Computed values

r²SCAN ΔSCF on r²SCAN+rVV10 geometries gives a surface Zn atom (bonded to 4 O; 1.3 Å below the adsorbate-free surface's top heavy atom; one of 2 alike) beside the adsorbed product of the step O-ZnEt* + N2O → O-Zn(OEt)* + N2 (earlier: ZnEt2 binds at O-H and loses Et as C2H6) on hydroxylated wurtzite ZnO(0001) surface with 5.6 OH per nm² in bridge sites (coverage 0.92 per nm²) (remark: its lab check passed, but had no case like this; the slab has an unscreened polarization field; the product may have lower forms) a final-state relaxation term in BE(Zn 2p3/2) − BE(substrate Zn 2p3/2) of 0.12 eV.

r²SCAN+rVV10 predicts that a surface Ti atom (bonded to 5 N, and to C of the adsorbate; 0.1 Å below the adsorbate-free surface's top heavy atom) beside the adsorbed product of the step W(CO)6 → W(CO)5* + CO* on bare (100) face of TiN (coverage 0.86 per nm²) (remark: the program warned about the relaxation's electronic state; the product may have lower forms) has a distance from Ti to its nearest bonded N neighbour of 2.11 Å, a length of the longest titanium–nitrogen bond of 2.14 Å and a substrate–adsorbate bond distance d(Ti–C) of 2.18 Å.

DD-PBE0 on HSE06 geometries gives a Hf–C defect pair (Hf_Zr–C_O) in baddeleyite (ZrO2) (charge +1, spin 1/2, on the O site with 3 Zr at a mean 2.09 Å, about C1 symmetry, nucleus: O with 3 Zr at 2.05 to 2.15 Å, 2.75 Å from the atom with the most spin) an isotropic part of the ¹⁷O hyperfine tensor of -6.76 MHz, an anisotropic part b of the ¹⁷O hyperfine interaction (A∥ = a_iso + 2b) of -3.85 MHz and an atomic spin population (Voronoi partitioning) of 0.030 electrons.

r²SCAN+rVV10 gives CH4 adsorbate on a clean ZrN(100) substrate (coverage 0.73 per nm², intact) (remark: the program warned about an electronic state) a deformation energy of the substrate of 0.00 eV, a ΔE_def of the adsorbate of 0.01 eV, an interaction term of the adsorption energy, with adsorbate and surface in their deformed geometries of -0.30 eV, a nonlocal vdW term of the adsorption energy of -0.14 eV, a zero-point energy change upon adsorption (ΔZPE) of 0.04 eV and a highest harmonic wavenumber of the adsorbate of 3149 cm⁻¹.

r²SCAN gives an O atom (neighbours Zn at 1.94 Å (which has 4 O), Zn at 2.02 Å (4 O), In at 2.17 Å (6 O), In at 2.47 Å (4 O); 3.9 Å from the defect) at an O vacancy holding one H (charge -1; as H on metal; the missing O was bonded to 1 In and 2 Zn; nearest metals Zn at 1.7 Å, In at 1.9 Å, Zn at 2.0 Å, Zn at 3.1 Å and Zn at 3.4 Å) in amorphous oxide of In and Zn in the atomic ratio 1:1 (remark: not checked against measurements; a learned potential made the glass; it may ionize in a larger cell; metals trap two of the electrons, and in HSE06 such forms are almost never as stable as charge +1; without the cell's charged background, about 0.2 eV higher per unit of positive charge; with the core hole its sign may differ) an initial-state contribution to the O 1s binding energy shift from the average over O atoms in the defect-free film of -0.33 eV and an O 1s binding energy shift without final-state effects, relative to the same atom in the absence of the defect of -0.43 eV.

rev-vdW-DF2 predicts that a single Pd adatom on monolayer WSe2 (remark: the same calculation in r2SCAN+rVV10 missed its lab check on metal adatoms) has an E_b of the adatom relative to the free atom (negative = bound) of -1.966 eV.

r²SCAN gives vacancy-assisted vanadium migration in Ti2AlC [#194] (starting from V on Al's site and a vacancy of Al, whose lowest pair has V moved to Ti's site) a transition-state vanadium magnetic moment of 2.50 μ_B, a relaxation volume at the saddle point of 1.3 Å^3, a minimum V-Ti distance at the transition state of 2.86 Å and a minimum V-Al distance at the transition state of 3.00 Å.

HSE06 on r²SCAN geometries predicts that an O atom (bonded to 1 In and 2 Ga at 1.84 to 2.06 Å) in a-In–Ga–Zn–O with cation ratio In:Ga:Zn = 3:2:1 (defect-free, quenched sample 6) (remark: such values missed their lab check; a learned potential made the glass) has a C_Q(¹⁷O) of 5.86 MHz.

GGA-PBEsol predicts that Bi diffusion along the Σ5 (310)[001] symmetric tilt grain boundary in fcc Cu (remark: the same calculation in r2SCAN missed its lab check) has an E_a along [001], with any defect formation energy included of 1.92 eV, an E_a along [1-30], with any defect formation energy included of 2.09 eV, a change in diffusion activation energy from bulk to boundary (direction of lowest activation energy) of 0.36 eV and an activation energy in the easiest direction minus the bulk value, plus the segregation energy of -1.35 eV.

PBE0-D3(BJ) on r²SCAN+rVV10 geometries gives the reaction Al-O + H2 → Al-H + H-O of one molecule with one Al-O bond in Al2SiO5 with an amorphous structure (at one 1.76 Å bond picked as typical, with the attacked Al bonded to 4 O, and the leaving O to 3 Al at angles of 114° and 128° to the bond) (remark: not checked against measurements; a learned potential made the glass; the search is unsure in glasses with a metal) a reactant complex energy with respect to the isolated molecule and the empty glass of -0.05 eV.

rev-vdW-DF2 predicts that the band of the bend of OH bonded to Si (mixed with the Si-O stretch of OH bonded to Si; one mode per cell) at the reacting site before the step O-HfBr3* + H2S → O-HfBr2(SH)* + HBr (earlier: HfBr4 binds at O-H and loses Br as HBr) on α-cristobalite SiO2(101) with 4.9 single silanols per nm² (1.6 nm² cell) (remark: such values missed their lab check in r2SCAN+rVV10) has a harmonic frequency of 885 cm⁻¹.

r²SCAN+rVV10 gives the GaN(10-10)-supported Nb_5 cluster (bare support) (lowest form found, unreacted with the surface) (remark: this method missed its lab check; a larger cell may hold a lower, longer shape) a formation energy per atom relative to the bulk metal of 1.45 eV and an E_b/n relative to isolated gas-phase atoms (positive = bound) of 5.31 eV.

LAK with a full core hole on r²SCAN geometries gives an O atom (neighbours Ga at 1.81 Å (which has 4 O), Ga at 1.83 Å (4 O), Zn at 2.04 Å (4 O); 2.28 Å from the defect) at an O vacancy (charge +2; the missing O was bonded to 1 Ga and 3 Zn; nearest metals Zn at 2.0 Å, Zn at 2.3 Å, Zn at 2.5 Å, Ga at 3.2 Å and Ga at 3.2 Å) in amorphous oxide of Ga and Zn in the atomic ratio 1:1 (1 eV broadening, energy scale calibrated to ZnO's measured peak) (remark: such values missed their lab check; a learned potential made the glass; includes a lasting rearrangement of the glass) an O K-edge XAS peak position (5th of 5 peaks) of 545.1 eV.

r²SCAN predicts that an O atom (bonded to 3 In and 1 Zn; 2.38 Å from the defect) at an O vacancy (charge +2; the missing O was bonded to 2 In, 1 Ga and 1 Zn; nearest metals In at 1.9 Å, Ga at 2.0 Å, In at 2.6 Å, In at 2.9 Å and Zn at 3.2 Å) in a-In–Ga–Zn–O with cation ratio In:Ga:Zn = 3:1:2 (remark: such values missed their lab check; a learned potential made the glass; includes a lasting rearrangement of the glass) has a C_Q(¹⁷O) of 0.95 MHz and a quadrupolar asymmetry of 0.78.

HSE06 (relaxed in HSE06) + transition-state theory with r²SCAN prefactors predicts that H_i defect in amorphous In-Ge oxide, cation ratio In:Ge = 5:1 (mean over sites) (remark: a learned potential made the glass; not checked against measurements) has a log10 proton hopping rate [s⁻¹], lowest-E_a jump to a neighboring O, charge +1, 100 °C of 5.8 and a log10 proton hopping rate [s⁻¹], lowest-E_a jump to a neighboring O, charge +1, 250 °C of 7.7.

RPBE on rescaled r²SCAN geometries predicts that a free-standing 1.3 nm thick (110) film of Al3Sc [Pm-3m] (9 atomic layers, both faces Al-terminated, with 4.2 N atoms/nm² adsorbed in an ordered layer on the top face) (remark: not checked against measurements) has a surface binding energy per adsorbed N atom with respect to ½ N2 (negative if favourable, not ZPE-corrected) of -0.85 eV.

LAK on r²SCAN geometries predicts that an O atom (bonded to 3 Ga; 2.83 Å from the defect) at an O vacancy holding one H (charge +1; as H on metal; the missing O was bonded to 3 Ga; nearest metals Ga at 1.8 Å, Ga at 1.8 Å, Ga at 3.3 Å, Ga at 3.4 Å and Ga at 3.4 Å) in amorphous In-Ga-Zn oxide (In:Ga:Zn = 1:3:2) (remark: such values missed their lab check; a learned potential made the glass) has a C_Q(¹⁷O) of 6.36 MHz.

rev-vdW-DF2//r²SCAN+rVV10 predicts that the reaction O(surface) + 2 HBr(g) → 2 Br(surface) + H2O(g) on Br-substituted rutile GeO2(110) (initially bare, 1.9 O/nm² replaced, 2 Br per O) (1.07 nm² cell) (remark: not checked against measurements; sensitive to the slab's thickness) has a mean differential reaction energy over the range from zero to this coverage of -1.15 eV and an avg. reaction energy, initial coverage 0.9 nm⁻², final coverage as stated of -1.13 eV.

optB88-vdW//rev-vdW-DF2 gives Ni(acac)2 adsorbed on Ni/Si-terminated NiSi(111) precovered with 3.9 I per nm² (1.54 nm² cell, acac: acetylacetonate) (remark: the same calculation in rev-vdW-DF2 missed its lab check on clean surfaces; it binds differently on the clean surface) a ΔE_ads relative to the clean surface (positive = weaker adsorption) of 0.44 eV.

LAK with a full core hole on r²SCAN geometries gives an O atom (neighbours Ga at 1.91 Å (which has 4 O), Zn at 1.98 Å (4 O), Zn at 2.12 Å (4 O), Zn at 2.13 Å (5 O); 2.46 Å from the defect) at an O vacancy (charge +2; the missing O was bonded to 1 In, 1 Ga and 2 Zn; nearest metals Zn at 1.5 Å, Ga at 2.3 Å, In at 2.4 Å, Ga at 3.2 Å and Zn at 3.3 Å) in amorphous InGaZnO4 of low density (5.53 g/cm³) (1 eV broadening, energy scale calibrated to ZnO's measured peak) (remark: not checked against measurements; a learned potential made the glass) a X-ray absorption cross-section σ at O K-edge peak 1 of 3 of 1.16 Mb, a σ_abs at O K-edge peak 2 of 3 of 1.02 Mb and a peak absorption cross section σ_peak at the oxygen K edge (3rd peak out of 3) of 0.41 Mb.

r²SCAN+rVV10 predicts that AlN with 6.25% cation-site Si doping compensated by 2.08% cation-site vacancies in the layered-hexagonal (h-BN-type) phase, layers held planar (clamped to the wurtzite phase's (0001) plane at 0% biaxial strain, one quasi-random Al44Si3N48 cell) has a mean q_B(Al) of 2.53 e, a mean q_B(Si) of 3.20 e and a mean q_B(N) of -2.52 e.

r²SCAN+rVV10 predicts that the reaction H(surface) + 1/2 Cl2(g) → Cl(surface) + 1/2 H2(g) on H-terminated Ge(100)-(2×1), one H per dimer atom, after substituting Cl for 3.1 H per nm² (1.28 nm² cell) (remark: this method missed its lab check on metals) has a mean differential reaction energy over the range from zero to this coverage of -1.64 eV.

HSE06 ΔSCF on r²SCAN geometries gives an O atom (neighbours Zn at 2.00 Å (which has 4 O), Zn at 2.00 Å (3 O), Zn at 2.14 Å (4 O), In at 2.22 Å (6 O); 3.25 Å from the defect) at an O vacancy (charge 0; the missing O was bonded to 4 Zn; nearest metals Zn at 1.6 Å, Zn at 1.8 Å, Zn at 1.8 Å, Zn at 2.2 Å and Zn at 2.7 Å) in amorphous oxide of In and Zn in the atomic ratio 1:5 (remark: not checked against measurements; a learned potential made the glass; it may ionize in a larger cell) a ΔBE(O 1s) relative to the O mean in the defect-free film of -0.28 eV.

binary-encounter-Bethe (BEB) theory on G0W0 levels//ωB97X-D3(BJ) predicts that gaseous Al(MeCp)Me2 (name: dimethyl(methylcyclopentadienyl)aluminium) (remark: not checked against measurements) has a total electron-impact ionization cross section at 10 eV of 0.518 Å², a total electron-impact ionization cross section at 12 eV of 1.67 Å², a total electron-impact ionization cross section at 15 eV of 4.41 Å², a total electron-impact ionization cross section at 20 eV of 10.1 Å², a total electron-impact ionization cross section at 30 eV of 18.0 Å² and a total electron-impact ionization cross section at 50 eV of 24.0 Å².